- fourfold vacancy beside Ti in ZrO2 at Δμ(O) = −4 eV: VASP (HSE06 single points, Freysoldt) relaxation energy of the first added electron 1.08 eV, optical ionization energy of the first trapped electron 2.92 eV
- SrAl₂S₄ (No. 122): DFT (r2SCAN) total magnetic moment per atom 0.00 Bohr magnetons per atom
- neighboring La–vacancy pair in HfO₂ (4-fold vacancy site, Δμ(O) = −4 eV): VASP (HSE06 single points, Freysoldt) first-electron thermal trap depth below the CBM 2.13 eV, relaxation energy of the first added electron 1.17 eV
- CaGdPd (No. 189): DFT-PBE calculated density 6.21 g/cm³, signed distance to the hull of all other phases (positive above) 73 meV atom⁻¹, cohesion energy 3.61 eV per atom, electronic density of states at the Fermi level N(E_F) 1.16 per eV per atom